DFT results

Ta4Pd3Te16 in C2/m, r2SCAN structure, axes b < c < a by LAK (remark: without dispersion, so weakly bound layers or chains may lie too far apart) -> resistivity scaling figure of merit ρλ (constant-λ approximation, from orientation-averaged σ) 50.3 ×10⁻¹⁶ Ω m²